| Crystal | Case | Theory | Remark | Ground-state q$_{Bader}$(F) [e] | Bader charge of F with the core hole (hole charge included) [e] | Bader electrons gained by the adsorbate upon core-hole creation (overestimates the charge transfer) |
|---|---|---|---|---|---|---|
| (0001)-oriented α-Al$_2$O$_3$ with its surface hydroxylated to 15.3 bridging OH per nm² | F atom (bonded to 2 Al of the surface) of reacted PF5 (split into F4HOP (with OH from the slab, with no bond to the surface) and F (on Al)), adsorption density 0.73 nm⁻² | r2SCAN on r2SCAN+rVV10 geometries | other products may be lower | -0.89 | -0.07 | 0.15 |